DFT results

According to r2SCAN+rVV10, the reaction Ta(NMe2)5 → Ta(NMe2)4* + NMe2* (dissociative adsorption) on bare Al(111) (1.10 nm² cell) (remark: not checked against measurements) has an E_ads before reaction (negative = bound) of -0.82 eV and an energy change from the separated reactants to the product, at the best site located of -0.60 eV. According to HSE06-D3(BJ)//r2SCAN+rVV10, the reaction O-H* + Ti(C5Me5)(OMe)3 → O-Ti(C5Me5)(OMe)2* + MeOH (first ligand exchange) on α-cristobalite SiO2(101) surface with 4.9 single silanol groups/nm² (in-plane supercell area of 1.63 nm²) (remark: not checked against measurements) has an adsorption energy E_ads of the reactant (negative = exothermic) of -1.33 eV, a reaction energy from separated reactants to separated products of -1.23 eV, a final-state energy with the by-product desorbed, referenced to the isolated reactants (best site found) of -1.39 eV, a reaction energy ΔE from non-interacting reactants to adsorbed products, desorption not included of -1.59 eV and a desorption energy of the gaseous byproduct of 0.36 eV.